Computed values

HSE06 gives interstitial C in 4H-SiC (P63mc) (in its lowest form at each charge) (remark: not checked against measurements) a (+2/+1) charge transition level above the VBM at -1.5% hydrostatic volume change of 0.965 eV, a (+2/+1) charge transition level above the VBM at +1.5% hydrostatic volume change of 0.934 eV, a (+2/+1) charge transition level above the VBM at -2% biaxial strain in the (001) plane of 0.910 eV, a (+2/+1) charge transition level above the VBM at +2% biaxial strain in the (001) plane of 0.858 eV, a defect level E(+2/+1) − Ev in the most stable orientation, uniaxially stressed along [100] to -1% strain of 0.866 eV and a defect level E(+2/+1) − Ev in the most stable orientation, uniaxially stressed along [100] to +1% strain of 0.861 eV.
HSE06 gives the (N_O + H_i) complex in m-hafnium dioxide (ground-state structure at each charge state q) (remark: the pair may not be bound; its two charges lie on unlike sites or axes; not checked against measurements) a (0/-2) charge transition level above the VBM at -1.5% hydrostatic volume change of 4.635 eV, a (0/-2) charge transition level above the VBM at +1.5% hydrostatic volume change of 4.548 eV, a (0/-2) charge transition level above the VBM at +2% biaxial strain in the (001) plane of 4.525 eV, a thermodynamic transition level ε(0/-2) relative to the valence band maximum, uniaxial stress along [100] giving -1% strain of 4.642 eV and a thermodynamic transition level ε(0/-2) relative to the valence band maximum, uniaxial stress along [100] giving +1% strain of 4.517 eV.